Computed values

Crystal  Case  Functional  Remark  Result
gas-phase reaction Pt(MeCp)(CH3)3 → Pt(CH3)3 + MeCp  -  ωB97M-V//PBE0-D3(BJ)  not checked against measurements  298 K enthalpy of reaction 304.3 kJ mol⁻¹
gas-phase dissociative ionization e⁻ + SiMeEt → SiEt⁺ + CH3 + 2 e⁻  -  PBE0-D3(BJ)//ωB97X-D3(BJ)  not checked against measurements  thermodynamic energy threshold E_thr at 0 K 9.87 eV
Rh2Si-terminated MnP-type RhSi(101) / 2.6 O atoms per nm² / Rh2Si-terminated MnP-type RhSi(101) junction  from bottom to top, no twist between close-packed directions, aligned leads  PBEsol  the same calculation in r2SCAN missed its lab check; an idealized interface; the parted faces rebuild; a lower structure may exist  separation energy per unit area at the weakest plane 3.20 J m⁻²
bare Rh(111)  Cl atom (bonded to 3 Rh of the surface) of adsorbed atomic Cl, coverage 1.01 per nm²  RPBE ΔSCF on r2SCAN+rVV10 geometries  not checked against measurements  Cl 2p3/2 core-electron binding energy shift (ΔCEBE) relative to Cl bound to H in an isolated HCl molecule once the adsorbate-free substrate's work function is added -3.69 eV